formula	space group	case	method	remark	result
GaN (wurtzite), Li content 8.33% and Nb content 8.33% of cation sites	-	cell and ions relaxed to zero stress, one Ga40Li4Nb4N48 SQS cell, single ferroelectric domain	LDA	the same calculation in r2SCAN+rVV10 missed its lab check	piezoelectric constant d33 4.6 pm/V; piezoelectric constant d31 -2.2 pm/V; piezoelectric constant d15 -3.1 pm/V; piezoelectric constant d33,f of a clamped film (along c) 3.16 pm/V
step from cyclo[C(C(C)(CH2))CHCHCCHCH]* and O* (initial state) to cyclo[C(C(C)(CH))CHCHCCHCH]* and OH* (final state) on the Ru(10-11) facet	-	-	harmonic transition-state theory on r²SCAN+rVV10//rev-vdW-DF2	the same calculation in rev-vdW-DF2 missed its lab check on barriers	log10 of the forward rate constant in s⁻¹ (200 °C, per site at unit coverages) -3.7; log10 of the forward rate constant in s⁻¹ (300 °C, per site at unit coverages) -0.7; log10 of the forward rate constant in s⁻¹ (400 °C, per site at unit coverages) 1.5; log10 of the backward rate constant in s⁻¹ (300 °C, per site at unit coverages) 3.1
a 6-atom Al cluster on Rh(111)	-	lowest form found, unreacted with the surface	RPBE	the same calculation in r2SCAN+rVV10 missed its lab check; a larger cell may hold a lower, longer shape	binding energy per atom against isolated adatoms (positive if bound) 0.22 eV; energy to detach one atom as an isolated adatom 0.42 eV; energy per atom relative to the bulk metal -1.02 eV; binding energy per atom against free atoms (positive if bound) 4.18 eV; energy to split into adsorbed clusters of 4 and 2 atoms 0.64 eV; energy to split into adsorbed clusters of 3 and 3 atoms 0.39 eV
amorphous InGaZnO4	-	Zn atom (bonded to 3 O at 1.89 to 1.93 Å), defect-free, quenched sample 1	HSE06 on r²SCAN geometries	such values missed their lab check; a learned potential made the glass	quadrupole coupling C_Q of ⁶⁷Zn 51.0 MHz
hydroxylated α-Al2O3(0001) with 15.3 bridging OH/nm²	-	reaction O-AlMe(OiPr)* + H2O → O-Al(OH)(OiPr)* + CH4 (co-reactant's ligand exchange; following O-H* + AlMe2(OiPr) → O-AlMe(OiPr)* + CH4; the grafted Al is bonded to one O and one OH of the surface), surface cell area 1.37 nm²	r²SCAN+rVV10	-	Bader charge of the reacting Al atom at the transition state 2.58 e; Bader charge of the reacting C atom at the transition state -0.57 e; Bader charge of the reacting O atom at the transition state -1.28 e; Bader charge of the reacting H atom at the transition state 0.49 e
wurtzite AlN	P6_3mc	O replacing N paired with an Al vacancy, charge state 0, S = 1, approximately Cs symmetry	DD-PBE0 on HSE06 geometries	-	net spin on all the Al atoms 0.01 electrons; net spin on all the N atoms 1.99 electrons; net spin on all the O atoms 0.00 electrons
CaF2	Fm-3m	O on F's site	DD-RSH-CAM	the host's gap may be too wide; this method missed its lab check	transition level above valence band (+1/0) 5.02 eV; transition level below conduction band (+1/0) 8.32 eV; transition level above valence band (0/-1) 7.48 eV; transition level below conduction band (0/-1) 5.86 eV
hexagonal La2O3	P-3m1	interstitial Cu, with the pure elements as reservoirs	r²SCAN with HSE06 band edges	a lower state may be missing; not checked against measurements	formation energy with Fermi level in mid gap 2.75 eV; most stable charge with Fermi level in mid gap 1 e
monoclinic β-Ga2O3 (C2/m) with 4.17% of the Ga atoms replaced by La (1.6×10²¹ cm⁻³)	-	neutral dopants periodically arranged on C_s sites with 6-fold oxygen coordination, undoped lattice constants from r2SCAN, SOC omitted	LAK on r²SCAN geometries	not checked against measurements	shift of the valence band edge on doping (aligned at the host's cores) -0.009 eV; spectral weight kept by the valence band edge 83 %; share of the valence band edge on La 0.6 %; shift of the conduction band edge on doping (aligned at the host's cores) 0.176 eV; spectral weight kept by the conduction band edge 90 %; share of the conduction band edge on La 0.4 %
the reaction Ti(NH)Cl3* + H* → Ti(NH)Cl2* + HCl* on N/Ti-terminated TiN(100)	-	-	harmonic transition-state theory on optB88-vdW//rev-vdW-DF2	the same calculation in rev-vdW-DF2 missed its lab check on barriers; only an estimate, as no saddle converged; a reactant or product has no intact minimum	log10 of the forward rate constant in s⁻¹ (200 °C, per site at unit coverages) -16.0; log10 of the forward rate constant in s⁻¹ (300 °C, per site at unit coverages) -10.7; log10 of the forward rate constant in s⁻¹ (400 °C, per site at unit coverages) -6.9
reaction Cu(cod)* → Cu(cyclo[CH2CH2CHCHCH2CHCHCH])* + H* on Cu(111)	-	cod: 1,5-cyclooctadiene	rev-vdW-DF2	the barrier may be too low, as DFT didn't follow the whole path	C-H distance in the transition state (breaking bond) 1.77 Å; magnitude of the transition state's imaginary frequency (rigid slab) 686 cm-1; net Bader charge on the adsorbate in the transition state 0.22 e; zero-point correction to the forward barrier -0.19 eV
Ba2TiO4 (Ruddlesden-Popper)	-	(001) film biaxially strained by -2%, I4/mmm structure, indexed on the parent RP cell with a ≤ b, single domain, clamped at constant strain, 0 K	GGA-PBEsol	the same calculation in r2SCAN+rVV10 missed its lab check	mean static permittivity 65.8; static permittivity normal to the film 23.2; static permittivity along a 87.0; static permittivity along b 87.0; static permittivity along c 23.2
hydroxylated m-ZrO2(-111) with 4.5 bridging OH/nm²	-	reaction O-H* + Hf(MeCp)2Me(OMe) → O-Hf(MeCp)2Me* + MeOH (Hf(MeCp)2Me(OMe) = methoxo(methyl)bis(methylcyclopentadienyl)hafnium), 1.33 nm² surface unit cell	rev-vdW-DF2//r²SCAN+rVV10	r2SCAN+rVV10 missed its lab check on barriers; a lower path may exist	transition-state energy (relative to the separated reactants) -0.64 eV
oxygen interstitial (O_i) in a-In-Ga-Zn-O with In:Ga:Zn = 2:1:1	-	peroxide dumbbell when relaxed at charge 0, O–Ga 2.05 Å and O–In 2.49/2.60 Å at one end, O–In 2.15/2.21 Å at the other, ε_F at CBM, vs. ½O2	DD-PBE0	a learned potential made the glass; not checked against measurements, and a related check on crystals missed; one site in one model	formation energy (charge -2) -1.44 eV
first intermediate in the aqueous cleavage of the Si-O bond of Si(OSiH3)(OH)F-OSiH3 (a cluster model of SiO2) by water (helped by H3PO4)	-	3 further explicit waters, etchant at 1 mol/L, associative path; at this point: adduct	ωB97M-V/SMD//B3LYP-D4	-	Si-O Wiberg bond order (bond to the leaving group) 0.69; intrinsic atomic orbital charge on the central Si 1.92 e; intrinsic atomic orbital charge on the leaving O -1.02 e
gas-phase dissociative ionization e⁻ + Zr(MeCp) → Zr⁺ + MeCp + 2 e⁻	-	-	ωB97M-V//ωB97X-D3(BJ)	not checked against measurements; a ground state's spin is unsure; an atom's spin-orbit lowering may be too small	thermochemical threshold energy at 0 K 10.44 eV
gaseous HfCp2Me	-	name: bis(cyclopentadienyl)(methyl)hafnium	binary-encounter-Bethe (BEB) theory on Hartree-Fock orbitals with an ωB97M-V threshold	not checked against measurements; Hartree-Fock's electronic state may differ from DFT's	electron-impact ionization rate coefficient (Maxwellian electrons, kT = 2 eV) 2.5e-15 m³/s; electron-impact ionization rate coefficient (Maxwellian electrons, kT = 3 eV) 1.2e-14 m³/s; electron-impact ionization rate coefficient (Maxwellian electrons, kT = 5 eV) 5.5e-14 m³/s; electron-impact ionization rate coefficient (Maxwellian electrons, kT = 10 eV) 2.3e-13 m³/s
amorphous SiO2 with 4.1 OH per nm²	-	reaction [C2H3O2]* + Ru(EtCp)2 → EtCp* + [C2H3O2]Ru(EtCp) (Ru(EtCp)2 = bis(ethylcyclopentadienyl)ruthenium) at a full inhibitor layer of acetic acid (bound by AcOH + OH* → C2H3O2* + H2O; 3.4 per nm²), 1.45 nm² cell, gas at 10 Pa	transition-state theory on r²SCAN+rVV10	not checked against measurements; from a constrained structure, not a true saddle; one patch of a glass that a learned potential made; the slab has a lower form; with estimated vibrations	log10 of the prefactor of the reaction from the adsorbed state in s⁻¹ (250 °C) 11.1; log10 of the rate constant of the reaction from the adsorbed state in s⁻¹ (250 °C) -19.6
cyclo[CH(SiCl)CHCHCHCH] adsorbate on the Si-terminated (110) surface of Mo3Si	-	-	rev-vdW-DF2	this method missed its lab check	formation energy (against HCl(g), SiH4(g), CH4(g) and H2(g)) 3.52 eV
rutile TiO2	-	(100) film strained 50% of the way to the lattice of RhO2, space group Pnn2, the ideal rutile cell's axes	r²SCAN+rVV10	not checked against measurements	lattice constant a 4.567 Å; lattice constant b 4.528 Å; lattice constant c 3.018 Å; volume per formula unit 31.20 Å³
dissociation of Si(CH3)2(OC(CH3)(CHC(CH3)(O)))* into acac* and Si(CH3)2* on the Co(0001) surface	-	acac: acetylacetonate	harmonic transition-state theory on optB88-vdW//rev-vdW-DF2	the same calculation in rev-vdW-DF2 missed its lab check on barriers	log10 of the forward rate constant in s⁻¹ (200 °C) 5.4; log10 of the forward rate constant in s⁻¹ (300 °C) 6.8; log10 of the forward rate constant in s⁻¹ (400 °C) 7.8; log10 of the backward rate constant in s⁻¹ (300 °C, per site at unit coverages) 7.7
C2H6 on (2×1) Si0.5Ge0.5(100) with the dimer dangling bonds saturated by chlorine, one Cl per dimer atom	-	undissociated, 0.82 molecules/nm²	r²SCAN+rVV10	one random arrangement of the alloy	shortest nonbonded distance from adsorbate H to surface Cl 3.12 Å; largest change in C-H bond length on adsorption 0.002 Å; largest change in C-C bond length on adsorption 0.000 Å
InP	F-43m	pulled along [100] under a steady isostatic pressure of 8 GPa, otherwise free to deform, stress and strain zeroed after pressurization	GGA-PBEsol	past the first instability in r2SCAN	true tensile stress (at 20% tensile strain) 16.0 GPa; true tensile stress (at 22.5% tensile strain) 17.9 GPa; true tensile stress (at 25% tensile strain) 19.2 GPa; true tensile stress (at 27.5% tensile strain) 20.1 GPa; true tensile stress (at 28.7% tensile strain) 20.3 GPa; true tensile stress (at 30% tensile strain) 20.1 GPa
the gas-phase dissociation NbO(NH2)3⁺ → NbO(NH2)2⁺ + NH2	-	-	ωB97M-V//ωB97X-D3(BJ)	not checked against measurements	dissociation energy at 0 K 2.26 eV
reaction 13/3 Al(C2H5)3(g) + TiBr4(g) → Al3Ti(s) + 4/3 AlBr3(g) + 13 C2H4(g) + 13/2 H2(g)	-	-	RPBE//rev-vdW-DF2	this method missed its lab check, putting depositions too far uphill	electronic reaction energy 9.35 eV; reaction free energy with each gas at 1 bar (200 °C) -1.87 eV; reaction free energy with each gas at 1 bar (300 °C) -3.83 eV; reaction free energy with each gas at 1 bar (400 °C) -5.76 eV
SiMe4 adsorbed on Si(100)-(2×1), with one F on each dimer atom	-	undissociated, 0.85 molecules/nm²	r²SCAN+rVV10	-	net Bader charge on the adsorbate 0.04 e; vacuum level shift on adsorption -0.20 eV
reaction CH3NH2* → CH3* + NH2* on Si/Ti-terminated C54-TiSi2(131) (axes a < b < c)	-	-	rev-vdW-DF2	not checked against measurements	reaction energy (each species adsorbed separately) -0.39 eV
polar orthorhombic (Pca21) Hf0.5Zr0.5O2 with Lu on 6.25% of the cation sites and compensating vacancies on 1.56% of the O sites	-	stress-free, one quasi-random Hf15Zr15Lu2O63 cell, lowest unconstrained path found for polarization reversal in 32 formula units	r²SCAN+rVV10	-	volume per cation site (at the transition state) 33.67 Å³; calculated band gap (at the transition state) 4.25 eV
4H-SiC	-	F replacing C paired with N replacing C, 4H polytype, charge -1, spin 1/2, on the hexagonal site of C and the quasi-cubic site of C, about C1 symmetry, nucleus: F with 2 Si at 1.63 to 2.01 Å, part of the defect, 2.01 Å from the atom with the most spin	HSE	in a test radical the isotropic part was over 25% off the all-electron value	principal ¹⁹F hyperfine value (smallest in size) -14.3 MHz; principal ¹⁹F hyperfine value (middle in size) -15.7 MHz; principal ¹⁹F hyperfine value (largest in size) 97.9 MHz; core-polarization part of the isotropic ¹⁹F hyperfine coupling -24.9 MHz
amorphous indium gallium zinc oxide with an atomic ratio of In:Ga:Zn = 1:1:2	-	O atom (bonded to 1 In, 1 Ga and 1 Zn; 2.65 Å from the defect) at an O vacancy (charge +2; the missing O was bonded to 2 In and 2 Zn; nearest metals Zn at 2.0 Å, In at 2.4 Å, In at 2.4 Å, Zn at 3.0 Å and Ga at 3.4 Å)	LAK on r²SCAN geometries	such values missed their lab check; a learned potential made the glass; includes a lasting rearrangement of the glass	quadrupole coupling C_Q of ¹⁷O 4.56 MHz
second transition state in the aqueous cleavage of the Si-F bond of SiH3-F by acid hydrolysis with H3O⁺	-	3 further explicit waters, etchant at 1 mol/L, associative path; at this point: Si-F breaks and H transfer	B3LYP-D4/C-PCM	-	Si-F distance (bond to the leaving group) 2.116 Å; magnitude of the imaginary frequency 167 cm-1
second transition state in the aqueous cleavage of the Si-C bond of Si(CH2SiH3)2F-CH2SiH3 (a cluster model of SiC or SiCO) by OH⁻	-	3 further explicit waters, etchant at 1 mol/L, associative path; at this point: Si-C breaks and H transfer	ωB97M-V/SMD//B3LYP-D4	-	Si-C Wiberg bond order (bond to the leaving group) 0.18; intrinsic atomic orbital charge on the central Si 1.71 e; intrinsic atomic orbital charge on the leaving C -1.20 e